one adsorbed Zn atom on an Au(111) substrate / transition-state theory on RPBE with r2SCAN+rVV10's prefactor (remark: the same calculation in r2SCAN+rVV10 missed its lab check on barriers) / k_hop per path along the easiest direction (T = 25 °C): 9.4e+10 s⁻¹
amorphous ternary oxide containing indium and zinc in a mole ratio of 5 to 1, Zn atom (bonded to 5 O at 1.97 to 2.24 Å), pristine, quenched model 7 / r²SCAN (remark: such values missed their lab check; a learned potential made the glass) / ⁶⁷Zn quadrupolar coupling constant C_Q: -17.6 MHz / quadrupolar asymmetry parameter ηQ: 0.61
antipolar orthorhombic (Pbca) HfO2 with La on 6.25% of the cation sites and compensating vacancies on 1.56% of the O sites, clamped to the polar phase's (111) plane at 0% biaxial strain, in its own lowest orientation, one quasi-random Hf30La2O63 cell / LDA (remark: not checked against measurements) / ΔE relative to the polar Pca2_1 film: -11.1 meV per formula unit
wurtzite GaN, Mn atom occupying a Ga lattice site complexed with a Si atom occupying a Ga lattice site, charge 0, Cs symmetry, local vibrational mode: the 5th highest of 8, mostly of atoms other than the defect's Si, in a phonon gap / r²SCAN / modal KE fraction (N neighbour, 1.74 Å from defect Si): 0.57 / modal KE fraction (N neighbour, 1.79 Å from defect Si): 0.15 / proportion of the vibrational mode's kinetic energy carried by an N neighbour 1.78 Å away from the Si of the defect (greater share of 2 such neighbours): 0.06 / fraction of the mode's kinetic energy on an N atom 1.78 Å from the defect's Si (smaller fraction of 2 such atoms): 0.04 / kinetic energy fraction of the mode localized on a Mn atom near the defect: 0.03